Computed values

| compound | system | theory | remark | stable charge state across the a-InGaZnO₄ band gap [e] |
|---|---|---|---|---|
| Al_Ga-H complex near the a-SiO₂/a-InGaZnO₄ interface | d_int = 0.3 Å (in a-InGaZnO₄, from interface #1) | hybrid DFT (HSE06) | one site in one model; shallow levels aren't counted | 1 |
| interstitial H near the interface of amorphous HfO2 on amorphous InGaZnO4 | 0.5 Å into the amorphous HfO2 from interface 1, bonded to 1 O at charge +1, bonded to 1 In + 1 Zn at charge -1 | hybrid DFT (HSE06) | one site in one model; shallow levels aren't counted | 1 |
| O vacancy near the amorphous Al₂O₃/amorphous InGaZnO₄ interface | within a-Al₂O₃, 3.1 Å beyond interface 2, first shell of 3 Al | hybrid DFT (HSE06) | one site in one model; shallow levels aren't counted; a lower structure may be missing | 2 |